Computed values

1. bare Ta(110), surface Ta atom (bonded to H and 10 Ta, and to C of the adsorbate; 0.1 Å above the adsorbate-free surface's top heavy atom; one of 3 alike) beside the adsorbed product of the step Et* → CH2=CH2* + H* (earlier: Et is adsorbed alone), coverage 0.81 per nm²: PBEsol ΔSCF on r2SCAN+rVV10 geometries (remark: the product may have lower forms) core-level Ta 4f7/2 binding energy (from the Fermi level, calibrated to one measured line) 22.12 eV, core-level Ta 4f7/2 binding-energy shift (relative to the substrate's own line) 0.55 eV
2. unsupported 8-cation-layer HfO2 (011) slab cleaved from the centrosymmetric orthorhombic Pbcn phase, indexed on a 4.9 × 5.7 × 5.2 Å cell, with 3 H2O taken up on each face per 38 Å² cell: r2SCAN+rVV10 (remark: the same calculation in HSE06 missed its lab check; sensitive to the arrangement of H; the k-mesh can miss a band edge) ionisation energy (from the bulk band edge, mean of both faces) 6.71 eV